Simulation summary

Compound	Case	Theory	Minimum Ta(ads)-Ta(surf) bond distance [Å]
atomic Ta on Al₃Ta(110), Al termination, precovered by 17.9 Ta per nm²	1.4 nm² cell	rev-vdW-DF2	2.63